Simulation summary

Calculations on OH⁻-induced B–O cleavage of the anionic cluster [BF3-OSiH3]⁻ (a borosilicate glass model) in water (reactants plus 3 explicit H2O, etchant conc. 1 M, direct non-adduct route) with LC-ωPBE-D3(BJ)/SMD//B3LYP-D4 (remark: this method missed its lab check; the change with temperature is unreliable; continuum solvation is poor at so high a charge) yield a log10 k (Eyring, per bond, k in s⁻¹, 80 °C, 1 M etchant) of -19.6.
Calculations on Si-O bond cleavage in Si(OH)3-OH by HF2⁻ in aqueous solution (4 extra explicit H2O, [etchant] = 1 M, associative pathway) with LC-ωPBE-D3(BJ)/SMD//B3LYP-D4 (remark: this method missed its lab check; the change with temperature is unreliable) yield a log10 k (Eyring, per bond, k in s⁻¹, 80 °C, 1 M etchant) of 3.1.
Calculations on hydrolytic cleavage of the indium–phosphorus bond of the InP model compound In(OH)2(H2O)-PH2 by H3O⁺ in aqueous acid (2 additional explicit water molecules, 1 M etchant, hydrolysis) with r2SCAN-D4/SMD//B3LYP-D4 (remark: this method missed its lab check; the change with temperature is unreliable; the metal has fewer neighbors than in many solids, so may react far more easily than its film; the metal may hold too few waters; ωB97M-V's barriers on metals are below measured ones) yield a log10 k (Eyring, per bond, k in s⁻¹, 80 °C, 1 M etchant) of 1.6 and a log10 k (Eyring, per bond, k in s⁻¹, 160 °C, 1 M etchant) of 3.6.
With r2SCAN-D4/SMD//B3LYP-D4, we obtain for titanium–oxygen bond rupture by the combined action of HF and H3O⁺ in water for the Ti(OH)3–OSi(OH)3 cluster representing titanium silicate (with 3 extra waters treated explicitly, 1 mol L⁻¹ preassembled etchant, metal first coordinates the incoming group) (remark: this method missed its lab check; the change with temperature is unreliable; the metal has fewer neighbors than in many solids, so may react far more easily than its film; the metal may hold too few waters; ωB97M-V's barriers on metals are below measured ones; forms with a further bridge, which can be much lower, were left out) a log10 of the Eyring rate constant per bond (s⁻¹) at 80 °C and 1 M preassociated etchant of 6.2.
Calculations on the aqueous cleavage of the Si-N bond of SiCl(OH)2-NHSiH3 (a cluster model of nitride with leftover Cl) by two HF (3 further explicit waters, etchant at 1 mol/L, its parts already together, associative path) with PBE0-D3(BJ)/SMD//B3LYP-D4 (remark: this method missed its lab check; the change with temperature is unreliable; ωB97M-V's Si-N barriers are far below those from measured etch rates) yield a log10 of the Eyring rate constant per bond (s⁻¹) at 80 °C and 1 M preassociated etchant of 3.4.
Calculations on the aqueous cleavage of the Ge-O bond of Ge(GeH3)(OH)2-OGeH3 (a cluster model of germanium's native oxide) by HF with H3O⁺ (associative mechanism, 3 additional explicit waters, preformed etchant complex at 1 mol/L) with r2SCAN-D4/SMD//B3LYP-D4 (remark: this method missed its lab check; the change with temperature is unreliable) yield a log10 of the Eyring rate constant per bond (s⁻¹) at 80 °C and 1 M preassociated etchant of 7.2.
Calculations on the Si-Si oxidation step for Si in NH3/H2O2/H2O solution (cluster model: SiH(SiH3)(OH)-SiH3) (stepwise oxidation mechanism, with 3 additional explicit waters, etchant as a preformed complex at 1 M) with r2SCAN-D4/SMD//B3LYP-D4 (remark: this method missed its lab check; the change with temperature is unreliable) yield a log10 of the Eyring rate constant per bond (s⁻¹) at 80 °C and 1 M preassociated etchant of 6.5.
Calculations on hydrolysis of the Hf–O bond in the HfO2 cluster model HfF3-OHf(OH)3 by H2O in aqueous solution (model with 3 extra explicit waters, bond hydrolysis in pure water) with r2SCAN-D4/SMD//B3LYP-D4 (remark: this method missed its lab check; the change with temperature is unreliable; the metal has fewer neighbors than in many solids, so may react far more easily than its film; the metal may hold too few waters; ωB97M-V's barriers on metals are below measured ones; forms with a further bridge, which can be much lower, were left out) yield a log₁₀(k_TST/s⁻¹) per bond (pure H₂O, 80 °C) of 4.1 and a log₁₀(k_TST/s⁻¹) per bond (pure H₂O, 160 °C) of 5.8.
With ωB97M-V/C-PCM//B3LYP-D4, we obtain for the aqueous cleavage of the Si-C bond of Si(OH)2F-CH2SiH3 (a cluster model of SiC or SiCO) by two HF (3 further explicit waters, etchant at 1 mol/L, its parts already together, associative path) (remark: this method missed its lab check; the change with temperature is unreliable; B3LYP-D4 and ωB97M-V disagree, so the saddle may be misplaced) a log10 of the Eyring rate constant per bond (s⁻¹) at 80 °C and 1 M preassociated etchant of -10.0.
With PBE0-D3(BJ)/SMD//B3LYP-D4, we obtain for the aqueous oxidation of the Si-Ge bond of Si(OH)2F-GeH3 (a cluster model of SiGe) by HO2⁻ (3 further explicit waters, etchant at 1 mol/L, multistep oxidation) (remark: this method missed its lab check; the change with temperature is unreliable; the vibrations don't confirm a saddle; ωB97M-V's barriers for Ge and SiGe are far above those from measured etch rates) a log10 k (Eyring, per bond, k in s⁻¹, 80 °C, 1 M etchant) of 7.4.
Calculations on the aqueous oxidation of the Si-Si bond of Si(SiH3)3-SiH3 (a cluster model of silicon) by H2O2 with HCl (3 further explicit waters, etchant at 1 mol/L, its parts already together, one-step oxidation) with r2SCAN-D4/SMD//B3LYP-D4 (remark: this method missed its lab check; the change with temperature is unreliable; another saddle is lower in this method) yield a log10 of the Eyring rate constant per bond (s⁻¹) at 80 °C and 1 M preassociated etchant of -2.9.
With LC-ωPBE-D3(BJ)/SMD//B3LYP-D4, we obtain for the aqueous cleavage of the Hf-O bond of Hf(OH)3-OZr(OH)3 (a cluster model of doped or mixed HfO2) by F⁻ (3 additional explicit waters, etchant concentration 1 mol/L, via initial coordination of the entering group to the metal) (remark: this method missed its lab check; the change with temperature is unreliable; the metal has fewer neighbors than in many solids, so may react far more easily than its film; the metal may hold too few waters; ωB97M-V's barriers on metals are below measured ones; forms with a further bridge, which can be much lower, were left out) a log10 k (Eyring, per bond, k in s⁻¹, 80 °C, 1 M etchant) of 4.2.